Calculated properties

Neutral H at an interstitial site (H_{i}) in NbPdGe [P-62m, hexagonal] (27-atom simulation cell, with respect to the elemental phases) was studied in optB88-vdW (remark: doubtful: it includes the strain energy of another functional's geometry), where its defect formation enthalpy ΔH_f equals 0.50 eV.
Within DFT (PBEsol), the neutral Au vacancy (VAu) (next to 1 Au, 1 In and 6 Sn) in AuCuInSn3 [P3m1, trigonal] (36-atom simulation cell, with respect to the elemental phases) is found to have a defect formation enthalpy ΔH_f of 0.70 eV.
Within DFT (PBEsol), a neutral Se vacancy (5-fold site) in La3Y3ScSe8 [R-3m] (30-atom cell, from the pure elements) is found to have a defect formation enthalpy ΔH_f of 4.36 eV.
A neutral Rh-on-Ru antisite (site 1 of 3) in Y4Ru3Rh [P4/mmm] (32-atom cell, from the pure elements) was studied in DFT (r2SCAN), where its defect formation enthalpy ΔH_f equals -1.26 eV.
A neutral Zn-on-Cu antisite (5-fold site) in La3Cu4Zn7 [C2/m] (28-atom cell, from the pure elements) was studied in DFT (PBEsol) (remark: doubtful: it relaxed to a cell whose proportions differ from the given one's by over 8%), where its defect formation enthalpy ΔH_f equals -0.21 eV.
Within rVV10, a neutral H interstitial in AuSb2F12 [P-1] (30-atom cell, from the pure elements) is found to have a defect formation enthalpy ΔH_f of -1.38 eV.
The neutral Tl vacancy (VTl) in RbTlS [C2/m, monoclinic] (36-atom simulation cell, with respect to the elemental phases) was studied in r2SCAN+D3(BJ), where its defect formation enthalpy ΔH_f equals 1.35 eV.
Within DFT (PBEsol), a neutral Hg-on-Se antisite defect (HgSe) (site 2 of 2) in Hg3SeTe2 [P3m1, trigonal] (36-atom simulation cell, with respect to the elemental phases) is found to have a defect formation enthalpy ΔH_f of 1.44 eV.
Within r2SCAN+rVV10, neutral interstitial Zn (Zn_{i}) in ordered Cd0.75Zn0.25S [R3m, rhombohedral] (32-atom simulation cell, with respect to the elemental phases) is found to have a defect formation enthalpy ΔH_f of 2.82 eV.
Within MS0, a neutral Ga-on-Al antisite (site 2 of 2) in Ga2Al3P5 [I-4m2] (50-atom cell, from the pure elements) (remark: doubtful: it includes the strain energy of another functional's geometry) is found to have a defect formation enthalpy ΔH_f of 0.75 eV.
The neutral Ba vacancy (VBa) in Ba2Ag3ZnAl4 [P-4m2, tetragonal] (40-atom simulation cell, with respect to the elemental phases) was studied in optPBE-vdW (remark: doubtful: it includes the strain energy of another functional's geometry), where its defect formation enthalpy ΔH_f equals 2.74 eV.
Within DFT (PBEsol), the neutral Pd vacancy (VPd) (site 2 of 4) in Mn2Pd9Al [P4/mmm, tetragonal] (48-atom simulation cell, with respect to the elemental phases) is found to have a defect formation enthalpy ΔH_f of 1.80 eV.
Within hybrid DFT (HSE06), a neutral W vacancy (site 1 of 3) in W4Mo2C3 [Cm] (27-atom cell, from the pure elements) (remark: doubtful: it includes the strain energy of another functional's geometry) is found to have a defect formation enthalpy ΔH_f of 1.88 eV.
Within DFT (r2SCAN), the neutral Nb vacancy (VNb) (site 5 of 6) in TaNb6MoC4 [P3m1, trigonal] (48-atom simulation cell, with respect to the elemental phases) is found to have a defect formation enthalpy ΔH_f of 4.90 eV.
Within DFT (r2SCAN), a neutral Cu-on-Ni antisite in BaNiCu2 [R3m] (32-atom cell, from the pure elements) is found to have a defect formation enthalpy ΔH_f of -0.07 eV.
The neutral Ti vacancy (VTi) in Ti2RuB2 [P4/mbm, tetragonal] (30-atom simulation cell, with respect to the elemental phases) was studied in DFT (r2SCAN), where its defect formation enthalpy ΔH_f equals 5.40 eV.
A neutral Sc-on-Au antisite (next to 3 Au, 12 Ni and 1 Sc) in ScNi8Au3 [R3m] (36-atom cell, from the pure elements) was studied in hybrid DFT (HSE06) (remark: doubtful: it includes the strain energy of another functional's geometry), where its defect formation enthalpy ΔH_f equals -2.48 eV.
A neutral Y-on-Ga antisite in YGaI4 [C2/m] (36-atom cell, from the pure elements) was studied in r2SCAN+rVV10, where its defect formation enthalpy ΔH_f equals -1.53 eV.
The neutral Se vacancy (VSe) (site 2 of 5) in ordered W0.75Mo0.25Se1.25Te0.75 [P1, triclinic] (24-atom simulation cell, with respect to the elemental phases) was studied in MACE-MPA-0 (machine-learned potential) (remark: doubtful: it includes the strain energy of another functional's geometry), where its defect formation enthalpy ΔH_f equals 2.30 eV.
Within r2SCAN+SOC, the neutral W vacancy (VW) in ordered W0.5Mo2.5Al [P-4m2, tetragonal] (32-atom simulation cell, with respect to the elemental phases) is found to have a defect formation enthalpy ΔH_f of 3.38 eV.
Within hybrid DFT (HSE06), a neutral La-on-Ga antisite defect (LaGa) (next to 7 Ga, 1 La and 6 Zn) in LaZn5Ga7 [C2, monoclinic] (26-atom simulation cell, with respect to the elemental phases) (remark: doubtful: it includes the strain energy of another functional's geometry) is found to have a defect formation enthalpy ΔH_f of 0.08 eV.
Within vdW-DF-cx, neutral interstitial Tl (Tl_{i}) in HgTl2F2 [I4/mmm, tetragonal] (25-atom simulation cell, with respect to the elemental phases) (remark: doubtful: it includes the strain energy of another functional's geometry) is found to have a defect formation enthalpy ΔH_f of 1.03 eV.
The neutral In vacancy (VIn) in InAl2NP2 [Imm2, orthorhombic] (30-atom simulation cell, with respect to the elemental phases) was studied in DFT (PBEsol) (remark: doubtful), where its defect formation enthalpy ΔH_f equals 4.21 eV.
Within DFT (PBEsol), the neutral Pt vacancy (VPt) (next to 2 Mn and 10 Pt) in MnPt8 [I4/mmm, tetragonal] (manganese-rich, 27 atoms/cell) is found to have a defect formation enthalpy ΔH_f of 1.00 eV.
Within DFT (r2SCAN), the neutral Se vacancy (VSe) (next to 3 Co) in Sr2CoZnO2Se2 [Cm, monoclinic] (32-atom simulation cell, with respect to the elemental phases) (remark: doubtful: the cell, or its vacuum, may be too small for this result) is found to have a defect formation enthalpy ΔH_f of 4.33 eV.
Within DFT (r2SCAN), the neutral Ga vacancy (VGa) (8-fold site) in BaGa3Al4 [P4/mmm, tetragonal] (32-atom simulation cell, with respect to the elemental phases) (remark: doubtful) is found to have a defect formation enthalpy ΔH_f of 0.67 eV.
The neutral vanadium vacancy (Vac_{V}) in Ta2Nb3VC3 [P3m1, trigonal] (36-atom simulation cell, with respect to the elemental phases) was studied in r2SCAN+SOC, where its defect formation enthalpy ΔH_f equals 4.62 eV.
Within r2SCAN+SOC, the neutral N vacancy (VN) (4-fold site) in Ca5TaN4F2 [Amm2, orthorhombic] (36-atom simulation cell, with respect to the elemental phases) (remark: doubtful: it includes the strain energy of another functional's geometry) is found to have a defect formation enthalpy ΔH_f of 3.33 eV.
The neutral O vacancy (VO) in CsBiO2 [C2/c, monoclinic] (32-atom simulation cell, with respect to the elemental phases) was studied in hybrid DFT (HSE06), where its defect formation enthalpy ΔH_f equals 3.08 eV.
A neutral Sn-on-S antisite defect (SnS) (site 9 of 9) in TiSn4S9Se [P1, triclinic] (30-atom simulation cell, with respect to the elemental phases) was studied in optB86b-vdW (remark: doubtful: it includes the strain energy of another functional's geometry), where its defect formation enthalpy ΔH_f equals 1.30 eV.
A neutral Al-on-Ga antisite defect (AlGa) (site 1 of 2) in ZnGa3Al12 [P4/mmm, tetragonal] (32-atom simulation cell, with respect to the elemental phases) was studied in optPBE-vdW (remark: doubtful: it includes the strain energy of another functional's geometry), where its defect formation enthalpy ΔH_f equals -0.22 eV.
Within optPBE-vdW, the neutral Sr vacancy (VSr) in Sr2CuO2Cl2 [I4/mmm, tetragonal] (35-atom simulation cell, with respect to the elemental phases) (remark: doubtful: it includes the strain energy of another functional's geometry) is found to have a defect formation enthalpy ΔH_f of 6.91 eV.